{"compound": "SrZn2Ge2", "space_group": "I4/mmm", "system": "structure optimized with r2SCAN", "method": "r2SCAN + Boltzmann transport with a constant mean free path", "remark": "this method missed its lab check; the bands' parts of the mean Hall coefficient nearly cancel, so unequal scattering could change even its sign", "ordinary weak-field Hall coefficient at 295 K (negative if electron-like) (field along a) [×10⁻¹⁰ m³/C]": 5.49, "ordinary weak-field Hall coefficient at 295 K (negative if electron-like) (field along c) [×10⁻¹⁰ m³/C]": 0.948, "ordinary weak-field Hall coefficient at 295 K (negative if electron-like) (averaged over directions) [×10⁻¹⁰ m³/C]": 3.98}
{"compound": "YPd2Ga", "space_group": "Pnma", "system": "r2SCAN-relaxed structure, c < b < a", "method": "r2SCAN + Boltzmann transport with a constant relaxation time", "remark": "this method missed its lab check on Hall coefficients for a constant mean free path", "ordinary weak-field Hall coefficient at 295 K (negative if electron-like) (field along a) [×10⁻¹⁰ m³/C]": 0.885, "ordinary weak-field Hall coefficient at 295 K (negative if electron-like) (field along b) [×10⁻¹⁰ m³/C]": 2.44, "ordinary weak-field Hall coefficient at 295 K (negative if electron-like) (field along c) [×10⁻¹⁰ m³/C]": 2.68, "ordinary weak-field Hall coefficient at 295 K (negative if electron-like) (averaged over directions) [×10⁻¹⁰ m³/C]": 2.00}
{"compound": "YZn12", "space_group": "I4/mmm", "system": "structure optimized with r2SCAN", "method": "r2SCAN + Boltzmann transport with a constant relaxation time", "remark": "this method missed its lab check on Hall coefficients for a constant mean free path; the mean Hall coefficient's sign depends on the scattering that is assumed", "ordinary weak-field Hall coefficient at 295 K (negative if electron-like) (field along a) [×10⁻¹⁰ m³/C]": -2.10, "ordinary weak-field Hall coefficient at 295 K (negative if electron-like) (field along c) [×10⁻¹⁰ m³/C]": 0.785, "ordinary weak-field Hall coefficient at 295 K (negative if electron-like) (averaged over directions) [×10⁻¹⁰ m³/C]": -1.14}
{"compound": "beta-PdH", "system": "structure optimized with r2SCAN", "method": "r2SCAN+SOC + Boltzmann transport with a constant relaxation time", "remark": "the same calculation in r2SCAN missed its lab check on Hall coefficients for a constant mean free path; the lattice has imaginary phonons at 295 K in one or more functionals", "ordinary weak-field Hall coefficient at 295 K (negative if electron-like) [×10⁻¹⁰ m³/C]": -0.712}
{"compound": "Lu3Ir3Ga8", "space_group": "Immm", "system": "r2SCAN structure, axes a < b < c", "method": "LAK + Boltzmann transport with a constant relaxation time", "remark": "the same calculation in r2SCAN missed its lab check on Hall coefficients for a constant mean free path; the mean Hall coefficient's sign depends on the scattering that is assumed; so anisotropic that a polycrystal's value can lie far from the mean", "ordinary weak-field Hall coefficient at 295 K (negative if electron-like) (field along a) [×10⁻¹⁰ m³/C]": -6.04, "ordinary weak-field Hall coefficient at 295 K (negative if electron-like) (field along b) [×10⁻¹⁰ m³/C]": -1.88, "ordinary weak-field Hall coefficient at 295 K (negative if electron-like) (field along c) [×10⁻¹⁰ m³/C]": -0.250, "ordinary weak-field Hall coefficient at 295 K (negative if electron-like) (averaged over directions) [×10⁻¹⁰ m³/C]": -2.72}
{"compound": "NaSn2As2", "space_group": "R-3m", "system": "structure optimized with r2SCAN", "method": "HSE06 + Boltzmann transport with a constant mean free path", "remark": "the same calculation in r2SCAN missed its lab check; without dispersion, so weakly bound layers or chains may lie too far apart; the mean Hall coefficient's sign depends on the scattering that is assumed; so anisotropic that a polycrystal's value can lie far from the mean", "ordinary weak-field Hall coefficient at 295 K (negative if electron-like) (field along a) [×10⁻¹⁰ m³/C]": 7.90, "ordinary weak-field Hall coefficient at 295 K (negative if electron-like) (field along c) [×10⁻¹⁰ m³/C]": 2.55, "ordinary weak-field Hall coefficient at 295 K (negative if electron-like) (averaged over directions) [×10⁻¹⁰ m³/C]": 6.12}
{"compound": "V3Ga2N", "space_group": "P4_132", "system": "structure optimized with r2SCAN", "method": "LAK + Boltzmann transport with a constant relaxation time", "remark": "the same calculation in r2SCAN missed its lab check on Hall coefficients for a constant mean free path; a lower, magnetic state may exist; the mean Hall coefficient's sign depends on the scattering that is assumed", "ordinary weak-field Hall coefficient at 295 K (negative if electron-like) [×10⁻¹⁰ m³/C]": -9.90}
{"compound": "La3V2N6", "space_group": "I4/mmm", "system": "structure optimized with r2SCAN", "method": "r2SCAN + Boltzmann transport with a constant relaxation time", "remark": "this method missed its lab check on Hall coefficients for a constant mean free path; so anisotropic that a polycrystal's value can lie far from the mean", "ordinary weak-field Hall coefficient at 295 K (negative if electron-like) (field along a) [×10⁻¹⁰ m³/C]": -5.55, "ordinary weak-field Hall coefficient at 295 K (negative if electron-like) (field along c) [×10⁻¹⁰ m³/C]": -9.04, "ordinary weak-field Hall coefficient at 295 K (negative if electron-like) (averaged over directions) [×10⁻¹⁰ m³/C]": -6.71}
{"compound": "CrB-type YSi", "space_group": "Cmcm", "system": "cell edges c, a, b in order of increasing length", "method": "r2SCAN + Boltzmann transport with electron-phonon scattering", "remark": "this method missed its lab check on Hall coefficients for a constant mean free path; so anisotropic that a polycrystal's value can lie far from the mean", "ordinary weak-field Hall coefficient at 295 K (negative if electron-like) (field along a) [×10⁻¹⁰ m³/C]": 1.12, "ordinary weak-field Hall coefficient at 295 K (negative if electron-like) (field along b) [×10⁻¹⁰ m³/C]": 5.36, "ordinary weak-field Hall coefficient at 295 K (negative if electron-like) (field along c) [×10⁻¹⁰ m³/C]": 6.74, "ordinary weak-field Hall coefficient at 295 K (negative if electron-like) (averaged over directions) [×10⁻¹⁰ m³/C]": 4.41, "phonon-limited Hall mobility at 295 K (from the means over directions) [cm²/(V s)]": 19}
{"compound": "LaPt2B2C", "space_group": "I4/mmm", "system": "structure optimized with r2SCAN", "method": "r2SCAN+SOC + Boltzmann transport with a constant mean free path", "remark": "the same calculation in r2SCAN missed its lab check", "ordinary weak-field Hall coefficient at 295 K (negative if electron-like) (field along a) [×10⁻¹⁰ m³/C]": -0.348, "ordinary weak-field Hall coefficient at 295 K (negative if electron-like) (field along c) [×10⁻¹⁰ m³/C]": -2.31, "ordinary weak-field Hall coefficient at 295 K (negative if electron-like) (averaged over directions) [×10⁻¹⁰ m³/C]": -1.00}
{"compound": "KAu4In2", "space_group": "I4/mcm", "system": "structure optimized with r2SCAN", "method": "PBEsol + Boltzmann transport with a constant relaxation time", "remark": "the same calculation in r2SCAN missed its lab check on Hall coefficients for a constant mean free path; so anisotropic that a polycrystal's value can lie far from the mean", "ordinary weak-field Hall coefficient at 295 K (negative if electron-like) (field along a) [×10⁻¹⁰ m³/C]": -0.851, "ordinary weak-field Hall coefficient at 295 K (negative if electron-like) (field along c) [×10⁻¹⁰ m³/C]": 7.69, "ordinary weak-field Hall coefficient at 295 K (negative if electron-like) (averaged over directions) [×10⁻¹⁰ m³/C]": 2.00}
{"compound": "MgPt5P", "space_group": "P4/mmm", "system": "r2SCAN structure", "method": "PBEsol + Boltzmann transport with a constant mean free path", "remark": "the same calculation in r2SCAN missed its lab check", "ordinary weak-field Hall coefficient at 295 K (negative if electron-like) (field along a) [×10⁻¹⁰ m³/C]": 5.65, "ordinary weak-field Hall coefficient at 295 K (negative if electron-like) (field along c) [×10⁻¹⁰ m³/C]": 1.63, "ordinary weak-field Hall coefficient at 295 K (negative if electron-like) (averaged over directions) [×10⁻¹⁰ m³/C]": 4.31}
{"compound": "hcp Ru", "space_group": "P63/mmc", "system": "r2SCAN structure", "method": "PBEsol + Boltzmann transport with a constant relaxation time", "remark": "the same calculation in r2SCAN missed its lab check on Hall coefficients for a constant mean free path", "ordinary weak-field Hall coefficient at 295 K (negative if electron-like) (field along a) [×10⁻¹⁰ m³/C]": 0.936, "ordinary weak-field Hall coefficient at 295 K (negative if electron-like) (field along c) [×10⁻¹⁰ m³/C]": 0.808, "ordinary weak-field Hall coefficient at 295 K (negative if electron-like) (averaged over directions) [×10⁻¹⁰ m³/C]": 0.894}
{"compound": "ScNiP", "space_group": "Pnma", "system": "r2SCAN structure, axes b < a < c", "method": "PBEsol + Boltzmann transport with a constant mean free path", "remark": "the same calculation in r2SCAN missed its lab check; its Fermi surface is small, so slight doping could change this greatly; the mean Hall coefficient's sign depends on the scattering that is assumed; so anisotropic that a polycrystal's value can lie far from the mean", "ordinary weak-field Hall coefficient at 295 K (negative if electron-like) (field along a) [×10⁻¹⁰ m³/C]": -273, "ordinary weak-field Hall coefficient at 295 K (negative if electron-like) (field along b) [×10⁻¹⁰ m³/C]": -0.051, "ordinary weak-field Hall coefficient at 295 K (negative if electron-like) (field along c) [×10⁻¹⁰ m³/C]": 154, "ordinary weak-field Hall coefficient at 295 K (negative if electron-like) (averaged over directions) [×10⁻¹⁰ m³/C]": -39.7}
{"compound": "Rh2B", "space_group": "Pnma", "system": "r2SCAN-relaxed structure, b < a < c", "method": "HSE06 + Boltzmann transport with a constant mean free path", "remark": "the same calculation in r2SCAN missed its lab check; a component's sign depends on the scattering that is assumed", "ordinary weak-field Hall coefficient at 295 K (negative if electron-like) (field along a) [×10⁻¹⁰ m³/C]": -1.02, "ordinary weak-field Hall coefficient at 295 K (negative if electron-like) (field along b) [×10⁻¹⁰ m³/C]": -2.68, "ordinary weak-field Hall coefficient at 295 K (negative if electron-like) (field along c) [×10⁻¹⁰ m³/C]": 0.070, "ordinary weak-field Hall coefficient at 295 K (negative if electron-like) (averaged over directions) [×10⁻¹⁰ m³/C]": -1.21}
{"compound": "Zr7As4", "space_group": "C2/m", "system": "relaxed using the r2SCAN functional, b the shortest axis and a the longest", "method": "LAK + Boltzmann transport with a constant relaxation time", "remark": "the same calculation in r2SCAN missed its lab check on Hall coefficients for a constant mean free path; a component's sign depends on the scattering that is assumed; so anisotropic that a polycrystal's value can lie far from the mean", "ordinary weak-field Hall coefficient at 295 K (negative if electron-like) (averaged over directions) [×10⁻¹⁰ m³/C]": 5.36}
{"compound": "Ta5Ni4P4", "space_group": "I4/m", "system": "structure optimized with r2SCAN", "method": "HSE06 + Boltzmann transport with a constant mean free path", "remark": "the same calculation in r2SCAN missed its lab check", "ordinary weak-field Hall coefficient at 295 K (negative if electron-like) (field along a) [×10⁻¹⁰ m³/C]": 3.79, "ordinary weak-field Hall coefficient at 295 K (negative if electron-like) (field along c) [×10⁻¹⁰ m³/C]": 1.74, "ordinary weak-field Hall coefficient at 295 K (negative if electron-like) (averaged over directions) [×10⁻¹⁰ m³/C]": 3.10}
{"compound": "LaPdAs", "space_group": "P6_3/mmc", "system": "structure optimized with r2SCAN", "method": "LAK + Boltzmann transport with a constant relaxation time", "remark": "the same calculation in r2SCAN missed its lab check on Hall coefficients for a constant mean free path; its Fermi surface is small, so slight doping could change this greatly; the mean Hall coefficient's sign depends on the scattering that is assumed; so anisotropic that a polycrystal's value can lie far from the mean", "ordinary weak-field Hall coefficient at 295 K (negative if electron-like) (field along a) [×10⁻¹⁰ m³/C]": 272, "ordinary weak-field Hall coefficient at 295 K (negative if electron-like) (field along c) [×10⁻¹⁰ m³/C]": 230, "ordinary weak-field Hall coefficient at 295 K (negative if electron-like) (averaged over directions) [×10⁻¹⁰ m³/C]": 258}
{"compound": "CaIrSi3", "space_group": "I4mm", "system": "r2SCAN structure", "method": "PBEsol + Boltzmann transport with a constant mean free path", "remark": "the same calculation in r2SCAN missed its lab check", "ordinary weak-field Hall coefficient at 295 K (negative if electron-like) (field along a) [×10⁻¹⁰ m³/C]": 2.85, "ordinary weak-field Hall coefficient at 295 K (negative if electron-like) (field along c) [×10⁻¹⁰ m³/C]": 0.404, "ordinary weak-field Hall coefficient at 295 K (negative if electron-like) (averaged over directions) [×10⁻¹⁰ m³/C]": 2.04}
{"compound": "NaCl-type YSe", "system": "structure optimized with r2SCAN", "method": "r2SCAN + Boltzmann transport with a constant relaxation time", "remark": "this method missed its lab check on Hall coefficients for a constant mean free path; the lattice has imaginary phonons at 295 K in one or more functionals", "ordinary weak-field Hall coefficient at 295 K (negative if electron-like) [×10⁻¹⁰ m³/C]": -2.40}
{"compound": "PdTl2", "space_group": "I4/mcm", "system": "structure optimized with r2SCAN", "method": "PBEsol + Boltzmann transport with a constant relaxation time", "remark": "the same calculation in r2SCAN missed its lab check on Hall coefficients for a constant mean free path; the mean Hall coefficient's sign depends on the scattering that is assumed", "ordinary weak-field Hall coefficient at 295 K (negative if electron-like) (field along a) [×10⁻¹⁰ m³/C]": 1.16, "ordinary weak-field Hall coefficient at 295 K (negative if electron-like) (field along c) [×10⁻¹⁰ m³/C]": -1.01, "ordinary weak-field Hall coefficient at 295 K (negative if electron-like) (averaged over directions) [×10⁻¹⁰ m³/C]": 0.438}
{"compound": "Ba2N", "space_group": "R-3m", "system": "structure optimized with r2SCAN", "method": "r2SCAN + Boltzmann transport with a constant relaxation time", "remark": "this method missed its lab check on Hall coefficients for a constant mean free path; without dispersion, so weakly bound layers or chains may lie too far apart; so anisotropic that a polycrystal's value can lie far from the mean", "ordinary weak-field Hall coefficient at 295 K (negative if electron-like) (field along a) [×10⁻¹⁰ m³/C]": -11.7, "ordinary weak-field Hall coefficient at 295 K (negative if electron-like) (field along c) [×10⁻¹⁰ m³/C]": -5.86, "ordinary weak-field Hall coefficient at 295 K (negative if electron-like) (averaged over directions) [×10⁻¹⁰ m³/C]": -9.72}
{"compound": "delta′-NbN", "space_group": "P6_3/mmc", "system": "structure optimized with r2SCAN", "method": "r2SCAN+SOC + Boltzmann transport with a constant relaxation time", "remark": "the same calculation in r2SCAN missed its lab check on Hall coefficients for a constant mean free path; a component's sign depends on the scattering that is assumed", "ordinary weak-field Hall coefficient at 295 K (negative if electron-like) (field along a) [×10⁻¹⁰ m³/C]": 2.97, "ordinary weak-field Hall coefficient at 295 K (negative if electron-like) (field along c) [×10⁻¹⁰ m³/C]": 0.006, "ordinary weak-field Hall coefficient at 295 K (negative if electron-like) (averaged over directions) [×10⁻¹⁰ m³/C]": 1.98}
{"compound": "orthorhombic Mo2NiB2", "system": "r2SCAN-optimized geometry with lattice parameters a < b < c", "method": "r2SCAN + Boltzmann transport with a constant relaxation time", "remark": "this method missed its lab check on Hall coefficients for a constant mean free path", "ordinary weak-field Hall coefficient at 295 K (negative if electron-like) (field along a) [×10⁻¹⁰ m³/C]": 6.08, "ordinary weak-field Hall coefficient at 295 K (negative if electron-like) (field along b) [×10⁻¹⁰ m³/C]": -5.46, "ordinary weak-field Hall coefficient at 295 K (negative if electron-like) (field along c) [×10⁻¹⁰ m³/C]": 3.42, "ordinary weak-field Hall coefficient at 295 K (negative if electron-like) (averaged over directions) [×10⁻¹⁰ m³/C]": 1.35}
{"compound": "Au3Zn", "space_group": "Cmce", "system": "r2SCAN structure, axes c < b < a", "method": "r2SCAN + Boltzmann transport with a constant mean free path", "remark": "this method missed its lab check; the bands' parts of the mean Hall coefficient nearly cancel, so unequal scattering could change even its sign", "ordinary weak-field Hall coefficient at 295 K (negative if electron-like) (field along a) [×10⁻¹⁰ m³/C]": 1.39, "ordinary weak-field Hall coefficient at 295 K (negative if electron-like) (field along b) [×10⁻¹⁰ m³/C]": 3.82, "ordinary weak-field Hall coefficient at 295 K (negative if electron-like) (field along c) [×10⁻¹⁰ m³/C]": 4.67, "ordinary weak-field Hall coefficient at 295 K (negative if electron-like) (averaged over directions) [×10⁻¹⁰ m³/C]": 3.29}
{"compound": "Cu3Au-type ScIr3", "method": "r2SCAN + Boltzmann transport with electron-phonon scattering", "remark": "this method missed its lab check on Hall coefficients for a constant mean free path", "ordinary weak-field Hall coefficient at 295 K (negative if electron-like) [×10⁻¹⁰ m³/C]": 1.46, "phonon-limited Hall mobility at 295 K [cm²/(V s)]": 6.8}
{"compound": "YZnSn2", "space_group": "P4/nmm", "system": "structure optimized with r2SCAN", "method": "HSE06 + Boltzmann transport with a constant relaxation time", "remark": "the same calculation in r2SCAN missed its lab check on Hall coefficients for a constant mean free path", "ordinary weak-field Hall coefficient at 295 K (negative if electron-like) (field along a) [×10⁻¹⁰ m³/C]": 0.539, "ordinary weak-field Hall coefficient at 295 K (negative if electron-like) (field along c) [×10⁻¹⁰ m³/C]": 1.02, "ordinary weak-field Hall coefficient at 295 K (negative if electron-like) (averaged over directions) [×10⁻¹⁰ m³/C]": 0.698}
{"compound": "Li2AuIn", "space_group": "F-43m", "system": "structure optimized with r2SCAN", "method": "r2SCAN + Boltzmann transport with a constant mean free path", "remark": "this method missed its lab check", "ordinary weak-field Hall coefficient at 295 K (negative if electron-like) [×10⁻¹⁰ m³/C]": 0.625}
{"compound": "YPtAs", "space_group": "P6_3/mmc", "system": "structure optimized with r2SCAN", "method": "LAK + Boltzmann transport with a constant mean free path", "remark": "the same calculation in r2SCAN missed its lab check; so anisotropic that a polycrystal's value can lie far from the mean", "ordinary weak-field Hall coefficient at 295 K (negative if electron-like) (field along a) [×10⁻¹⁰ m³/C]": -10.3, "ordinary weak-field Hall coefficient at 295 K (negative if electron-like) (field along c) [×10⁻¹⁰ m³/C]": 23.3, "ordinary weak-field Hall coefficient at 295 K (negative if electron-like) (averaged over directions) [×10⁻¹⁰ m³/C]": 0.879}
{"compound": "ZrBe2", "space_group": "P6/mmm", "system": "structure optimized with r2SCAN", "method": "LAK + Boltzmann transport with a constant relaxation time", "remark": "the same calculation in r2SCAN missed its lab check on Hall coefficients for a constant mean free path; the lattice has imaginary phonons at 295 K in one or more functionals", "ordinary weak-field Hall coefficient at 295 K (negative if electron-like) (field along a) [×10⁻¹⁰ m³/C]": 0.716, "ordinary weak-field Hall coefficient at 295 K (negative if electron-like) (field along c) [×10⁻¹⁰ m³/C]": 4.02, "ordinary weak-field Hall coefficient at 295 K (negative if electron-like) (averaged over directions) [×10⁻¹⁰ m³/C]": 1.82}
{"compound": "YAlSi", "space_group": "Cmcm", "system": "r2SCAN-relaxed structure, a < c < b", "method": "r2SCAN+SOC + Boltzmann transport with a constant relaxation time", "remark": "the same calculation in r2SCAN missed its lab check on Hall coefficients for a constant mean free path; the mean Hall coefficient's sign depends on the scattering that is assumed; so anisotropic that a polycrystal's value can lie far from the mean", "ordinary weak-field Hall coefficient at 295 K (negative if electron-like) (field along a) [×10⁻¹⁰ m³/C]": -2.57, "ordinary weak-field Hall coefficient at 295 K (negative if electron-like) (field along b) [×10⁻¹⁰ m³/C]": -3.42, "ordinary weak-field Hall coefficient at 295 K (negative if electron-like) (field along c) [×10⁻¹⁰ m³/C]": 3.63, "ordinary weak-field Hall coefficient at 295 K (negative if electron-like) (averaged over directions) [×10⁻¹⁰ m³/C]": -0.786}
{"compound": "LaPd2Ge2", "space_group": "I4/mmm", "system": "structure optimized with r2SCAN", "method": "PBEsol + Boltzmann transport with a constant relaxation time", "remark": "the same calculation in r2SCAN missed its lab check on Hall coefficients for a constant mean free path", "ordinary weak-field Hall coefficient at 295 K (negative if electron-like) (field along a) [×10⁻¹⁰ m³/C]": 1.96, "ordinary weak-field Hall coefficient at 295 K (negative if electron-like) (field along c) [×10⁻¹⁰ m³/C]": -2.22, "ordinary weak-field Hall coefficient at 295 K (negative if electron-like) (averaged over directions) [×10⁻¹⁰ m³/C]": 0.570}